diamond (C), Al–Si complex (Al_C–Si_C), defect charge of +1; r2SCAN meta-GGA (remark: such values missed their lab check; one k-point can split like atoms by about 0.3 eV); initial-state C 1s BE shift vs. the perfect crystal (avg. of 2 atoms, 1.7 Å from defect center) 0.04 eV; C 1s binding energy shift relative to defect-free bulk in the initial-state approximation (single atom 1.8 Å from the defect centre) 0.02 eV; initial-state C 1s BE shift vs. the perfect crystal (avg. of 3 atoms, 2.5 Å from defect center) -0.65 eV; initial-state C 1s core-level binding energy shift relative to the pristine crystal, averaged over 2 atoms at 2.6 Å from the defect center (lower value of 2 inequivalent site types at that distance) 0.67 eV; average initial-state C 1s core-level shift (CLS, binding-energy scale) from pristine bulk for 2 atoms in the shell 2.6 Å from the defect center, higher in value of the shell's 2 environments 2.11 eV; C 1s binding energy shift relative to defect-free bulk in the initial-state approximation (single atom 2.7 Å from the defect centre) 2.10 eV
4H-CSi, F–Ge complex (F_C–Ge_Si), 4H, q = +1, sites: C (4 Si at 1.89 Å) and Si (4 C at 1.89–1.90 Å); r2SCAN meta-GGA (remark: such values missed their lab check); initial-state C 1s BE shift vs. the perfect crystal (avg. of 2 atoms, 3.1 Å from defect center) 0.83 eV; Si 2p binding energy shift relative to defect-free bulk in the initial-state approximation (single atom 3.2 Å from the defect centre) 0.39 eV; initial-state Si 2p core-level binding-energy shift relative to the perfect crystal (single atom 3.6 Å from the defect center, lower value of the 2 inequivalent sites at that distance) 0.19 eV; initial-state Si 2p core-level binding energy shift relative to the pristine crystal for an atom 3.6 Å from the defect center (higher value of 2 inequivalent site types at that distance) 0.47 eV; initial-state C 1s core-level binding energy shift relative to the pristine crystal, averaged over 2 atoms at 3.6 Å from the defect center (lower value of 2 inequivalent site types at that distance) 0.43 eV; initial-state C 1s core-level binding energy shift relative to the pristine crystal for an atom 3.6 Å from the defect center (higher value of 2 inequivalent site types at that distance) 0.77 eV